First-principles data

Formula  Space group  Method  Onset of direct absorption at 1 per μm [eV]  Calculated onset above band gap [eV]  Onset of direct absorption at 10 per μm [eV]  Direct absorption at 589 nm [per μm]  Efficiency of an ideal solar cell 0.5 μm thick by direct absorption [%]
Ba₂AtBrF₂  P4mm  r2SCAN shifted to the HSE06 gap with spin–orbit coupling  4.50  0.26  5.27  0.00  0.0
PuScSr₂O₆  P2₁/c  r2SCAN shifted to the HSE06 gap  2.94  0.09  4.86  0.00  3.2
TaAmBa₂O₆  C2/m  r2SCAN shifted to the HSE06 gap  3.16  0.21  3.16  0.00  2.0
Ba₂C₄O₄N₄  P-1  r2SCAN shifted to the HSE06 gap  5.86  0.12  6.05  0.00  0.0
MnCdS₂  P3m1  r2SCAN shifted to the HSE06 gap  2.90  0.06  3.66  0.00  5.6
Na₄O₄C  P1  r2SCAN shifted to the HSE06 gap  3.40  0.13  4.52  0.00  1.6
C₁₄H₁₀ClN₃S  P-1  r2SCAN+rVV10 shifted to the HSE06 gap  4.06  0.00  4.20  0.00  0.0
CdNpO₈Te₂  C2/m  r2SCAN+rVV10 shifted to the HSE06 gap  4.24  0.90  4.87  0.00  0.0
RbK2Rh3F12  R-3m  r2SCAN shifted to the HSE06 gap  3.40  0.07  3.59  0.00  1.7
ScMnCl₅  C2/c  r2SCAN+U+rVV10 shifted to the HSE06 gap  4.69  0.04  4.86  0.00  0.0
ZrMgCl₆  P-31c  r2SCAN+rVV10 shifted to the HSE06 gap  4.89  0.03  5.02  0.00  0.0
Ti₅Na₄O₁₂  C2/m  r2SCAN shifted to the HSE06 gap  4.67  0.10  4.90  0.00  0.0